Computed values

* TiPt2S3Se3 (space group P3m1), -0.8% biaxial strain in the (0001) plane: HSE06+D3 length of lattice vector a 3.539 Å, c 17.10 Å, mass density 6.906 g/cc, average nearest-neighbour interatomic distance 2.427 Å, shortest Pt nearest-neighbour distance 2.383 Å, maximum distance from Pt to its first-shell neighbors 2.456 Å
* orthorhombic intermetallic La3LuCo4Sn2 (space group Amm2, #38), at p = 4.5 GPa: PBEsol length of lattice vector a 3.898 Å, b 9.830 Å, c 10.04 Å, mass density 9.190 g/cc, average nearest-neighbour interatomic distance 2.578 Å, shortest Sn nearest-neighbour distance 2.716 Å
* cubic intermetallic LiHfIrSn (space group F-43m, #216): PBEsol length of lattice vector a 6.386 Å, mass density 12.66 g/cc, average nearest-neighbour interatomic distance 2.765 Å
* In3Ga5As8 (space group R3m), at 2 GPa: r2SCAN length of lattice vector a 4.082 Å, c 80.38 Å, mass density 5.549 g/cc, average nearest-neighbour interatomic distance 2.469 Å, shortest Ga nearest-neighbour distance 2.422 Å, maximum distance from Ga to its first-shell neighbors 2.478 Å
* orthorhombic intermetallic CuCo2Sn2 (space group Pmma, #51): PBEsol length of lattice vector a 5.168 Å, b 4.066 Å, c 7.077 Å, mass density 9.353 g/cc, average nearest-neighbour interatomic distance 2.529 Å
* cubic intermetallic Cr3Pd (space group Pm-3n, #223): r2SCAN length of lattice vector a 4.611 Å, mass density 8.888 g/cc, average nearest-neighbour interatomic distance 2.374 Å
* Ta2O5 (space group C2/m), +2.4% uniaxial strain along [100]: r2SCAN length of lattice vector a 8.632 Å, b 6.714 Å, c 5.768 Å, mass density 5.855 g/cc, average nearest-neighbour interatomic distance 1.877 Å, shortest Ta nearest-neighbour distance 1.856 Å; vs measured: unstrained Ta2O5 (phase not stated): density = 8.24 g/cm³
* monoclinic ordered In0.5Ga0.5Sb0.5As0.5 (space group Cm, #8), at p = 2 GPa: r2SCAN length of lattice vector a 14.22 Å, b 4.278 Å, c 7.415 Å, mass density 5.700 g/cc, average nearest-neighbour interatomic distance 2.545 Å, shortest Ga nearest-neighbour distance 2.446 Å
* rhombohedral IrPtGe2Si2 (space group R-3m, #166), (0001) in-plane biaxial strain of +2.4%: r2SCAN length of lattice vector a 4.213 Å, c 19.82 Å, mass density 9.627 g/cc, average nearest-neighbour interatomic distance 2.511 Å, shortest Ge nearest-neighbour distance 2.534 Å, maximum distance from Ge to its first-shell neighbors 2.551 Å
* lithium niobate-type ZnGeO3, (11-20) in-plane biaxial strain of -1.6%: r2SCAN length of lattice vector a 4.981 Å, c 12.86 Å, mass density 6.619 g/cc, average nearest-neighbour interatomic distance 1.883 Å, shortest O nearest-neighbour distance 1.858 Å, maximum distance from O to its first-shell neighbors 1.978 Å
* tetragonal cobalt palladium silicide (Co2PdSi2) (space group P4/mbm, #127): r2SCAN length of lattice vector a 6.628 Å, c 2.626 Å, mass density 8.073 g/cc, average nearest-neighbour interatomic distance 2.378 Å, shortest Si nearest-neighbour distance 2.342 Å, maximum distance from Si to its first-shell neighbors 2.827 Å
* tetragonal Ag2MgCl2I2 (space group I4/mmm, #139), at p = 1.5 GPa: HSE06 length of lattice vector a 4.630 Å, mass density 4.945 g/cc, average nearest-neighbour interatomic distance 2.644 Å, avg. NN distance at the Ag site (9 neighbors) 3.428 Å
* Ba2SrLu4O9 (space group R32), at 5 GPa: r2SCAN length of lattice vector a 5.900 Å, c 24.52 Å, mass density 8.130 g/cc, average nearest-neighbour interatomic distance 2.235 Å, shortest Ba nearest-neighbour distance 2.697 Å, maximum distance from Ba to its first-shell neighbors 2.764 Å
* rhombohedral ordered Cd0.75Zn0.25S0.5Se0.5 (space group R-3m, #166): PBEsol length of lattice vector a 3.832 Å, c 37.87 Å, mass density 6.462 g/cc, average nearest-neighbour interatomic distance 2.685 Å
* rhombohedral intermetallic Mg4Au3Ga (space group R-3m, #166): r2SCAN length of lattice vector a 4.633 Å, c 22.75 Å, mass density 8.931 g/cc, average nearest-neighbour interatomic distance 2.804 Å
* orthorhombic molybdenum chromium carbide (MoCr2C) (space group Cmcm, #63): r2SCAN length of lattice vector a 2.929 Å, b 8.530 Å, c 6.709 Å, mass density 8.398 g/cc, average nearest-neighbour interatomic distance 2.130 Å
* monoclinic C12F8N4S2 (space group C2/m, #12): r²SCAN+D3(BJ) length of lattice vector a 10.13 Å, b 6.207 Å, c 10.47 Å, mass density 2.101 g/cc, average nearest-neighbour interatomic distance 1.358 Å, β (conventional cell) 92.06 deg
* monoclinic scandium manganese gallium carbide (Sc2Mn2Ga2C) (space group C2/m, #12), (001) in-plane biaxial strain of -1.6%: r2SCAN length of lattice vector a 10.24 Å, b 3.258 Å, c 7.025 Å, mass density 5.896 g/cc, average nearest-neighbour interatomic distance 2.134 Å, shortest Mn nearest-neighbour distance 1.818 Å
* monoclinic zirconium tin platinum selenide (ZrSn2PtSe8) (space group P2/m, #10): HSE06+D3 length of lattice vector a 6.314 Å, b 7.459 Å, c 6.566 Å, mass density 6.205 g/cc, average nearest-neighbour interatomic distance 2.586 Å, β (conventional cell) 90.69 deg
* triclinic C3H6N10Se3 (space group P1, #1), at p = 2 GPa: r²SCAN+D3(BJ) length of lattice vector a 3.930 Å, b 7.330 Å, c 8.481 Å, mass density 2.913 g/cc, average nearest-neighbour interatomic distance 1.308 Å
* TiMnO4 (space group P21/c), +2% biaxial strain in the (001) plane: r2SCAN length of lattice vector a 5.470 Å, b 4.599 Å, c 5.306 Å, mass density 4.574 g/cc, average nearest-neighbour interatomic distance 1.900 Å, shortest Mn nearest-neighbour distance 1.888 Å
* monoclinic Sr6TeS4Se (space group C2/m, #12), at p = 1 GPa: HSE06 length of lattice vector a 7.543 Å, b 13.05 Å, c 7.539 Å, mass density 4.092 g/cc, average nearest-neighbour interatomic distance 2.994 Å, shortest S nearest-neighbour distance 2.957 Å
* orthorhombic MnGeO2 (space group Cmc21, #36), (010) in-plane biaxial strain of +2%: r²SCAN+rVV10 length of lattice vector a 3.097 Å, b 14.53 Å, c 4.802 Å, mass density 4.907 g/cc, average nearest-neighbour interatomic distance 1.935 Å, shortest Ge nearest-neighbour distance 1.903 Å
* rhombohedral intermetallic Ir3Co4 (space group R3m, #160), -1% uniaxial strain parallel to [1-100]: PBEsol length of lattice vector a 2.604 Å, c 43.38 Å, mass density 15.78 g/cc, average nearest-neighbour interatomic distance 2.509 Å, shortest Co nearest-neighbour distance 2.435 Å, maximum distance from Co to its first-shell neighbors 2.630 Å